| Formula | Space group | System | Functional | Remark | Result |
|---|---|---|---|---|---|
| zinc-blende ZnS | F-43m | Cu on Zn's site, charge -1, atom: S with 3 Zn at 2.30 Å and 1 Cu at 2.31 Å, 2.3 Å from the defect | PBEsol ΔSCF on r2SCAN geometries | such values missed their lab check, which had only other elements | core-level S 2p binding-energy shift (relative to the perfect crystal) -0.65 eV |
| baddeleyite-type hafnium dioxide | - | S_O–Zr_Hf center, charge 0, on the O site with 3 Hf at 2.04 to 2.14 Å, atom: S with 4 Hf at 2.37 to 3.18 Å, 1 Zr at 2.55 Å and 8 O at 2.68 to 3.00 Å, part of the defect | HSE06 ΔSCF on r2SCAN geometries | such values missed their lab check, which had only other elements | core-level S 2p binding-energy shift (relative to S on O's site at charge 0) 0.00 eV |